| Formula | Case | Theory | Remark | Change in energy [meV/Å²] |
|---|---|---|---|---|
| heterostructure of monolayer ZrS2 on polar monolayer CuGaP2Se6 | (√3×√3)R30° on (1×1) supercells, strain on the polar layer, polarization reversed from away from ZrS2 to toward ZrS2 | HSE06-D3(BJ) on r²SCAN+rVV10 geometries | not checked against measurements; probably too large, from the D3 term | -2.88 |